DFT results

- InGa2AlP4 in Amm2: DFT-r2SCAN calculated largest energy gap near the Fermi level 1.670 eV, calculated gap between the highest occupied and lowest unoccupied levels 1.670 eV
- orthorhombic Ta2O5 (tantala) in Cmmm, #65, cerium incorporated on the tantalum sublattice, 1 out of 12: DFT-HSE06 calculated largest energy gap near the Fermi level 3.724 eV, calculated gap between the highest occupied and lowest unoccupied levels 0.000 eV [lab value: undoped Ta2O5 (phase not stated): band gap = 3.9 eV]